Calculated properties

With r2SCAN+rVV10, we obtain for a surface Hf atom (bonded to 6 O, and to O of the adsorbate; 1.8 Å below the adsorbate-free surface's top heavy atom; one of 2 alike) beside reacted BuPO3H2 (split into C4H10O3P (on Hf) and H (on O)) on HfO2(-111) (monoclinic, hydroxylated, 2.3 terminal OH nm⁻² + 2.3 bridging OH nm⁻²) (adsorbed at an areal density of 0.76/nm²) (remark: other products may be lower) a shortest Hf–O bond length of 2.10 angstrom, a distance from Hf to its farthest bonded O neighbor of 2.25 angstrom and a Hf–O bond length to the adsorbate of 2.14 angstrom.
Calculations on the reaction OctPO3H2 → C8H18O3P* + H* (by O-H scission; OctPO3H2 = octylphosphonic acid) on clean copper (111) surface (1.48 nm² supercell, gas pressure 10 Pa) with transition-state theory on optB88-vdW//r2SCAN+rVV10 (remark: r2SCAN+rVV10 missed its lab check on sticking probabilities; crowded by its periodic images) yield an Arrhenius activation energy for reaction from the adsorbed state (250 °C) of 0.61 eV, a log10 k_fwd (k_fwd in s⁻¹, adsorbed reactant) at 250 °C of 7.5, a log10(k_rev/s⁻¹) at 250 °C of 5.9 and a log10 of the probability of reaction per gas-surface collision at 250 °C of 0.0.
With dielectric-dependent range-separated hybrid r2SCAN, we obtain for substitutional defect N_Te in an unsupported 2H-MoTe2 sheet one monolayer thick a highest thermodynamically stable charge state of 1 e and a minimum stable charge state of -1 e.
Calculations on an In atom (bonded to 5 O; 3.42 Å from the defect) at interstitial H (charge -1; as H on metal; nearest metals Zn at 1.7 Å, Ga at 1.8 Å, Zn at 2.7 Å, Ga at 2.9 Å and Zn at 3.0 Å) in a-InGaZnO4 with LAK on r2SCAN geometries (remark: such values missed their lab check, which had only other elements; a learned potential made the glass; usually not the lowest form at this charge) yield a ¹¹⁵In nuclear quadrupole coupling constant (C_Q) of -157 MHz.